Calculated properties

We ran r2SCAN on KFe2GeN (Cmcm, orthorhombic) and found that its net magnetic moment μ is 0.00 μB per atom.

We ran r²SCAN+rVV10 on Zn5Se4S (R3m, rhombohedral) and found that its net magnetic moment μ is 0.00 μB per atom.